We ran HSE06 on r²SCAN geometries on an O atom (bonded to 1 In and 3 Zn at 1.88 to 2.12 Å) in low-density a-InGaZnO4 model with ρ = 5.53 g·cm⁻³ (undefected host, quenched structure no. 2) (remark: such values missed their lab check; a learned potential made the glass) and found that its ¹⁷O QCC (C_Q) is -1.58 MHz.